Computed values

NiPd₅Co₁₀ (Pm, No. 6) was studied in EAM (force field), where its Hill-averaged shear modulus GH equals 51.51 GPa and its isotropic Young's modulus in the Voigt–Reuss–Hill (VRH) scheme equals 140.6 GPa.
Experimentally, MgTiO3 (R-3) has a band gap of 3.7 eV (298 K). Within GW (G0W0 from PBE), geikielite (MgTiO3) (R-3) is found to have a computed VBM–CBM gap of 5.61 eV.
VCa₃S₄ (Pm-3m, No. 221) was studied in DFT (PBEsol), where its enthalpy of formation equals -1.73 eV atom⁻¹.
Within DFT (LDA), HfSn3S7Se (P3m1) is found to have a computed VBM–CBM gap of 0.32 eV.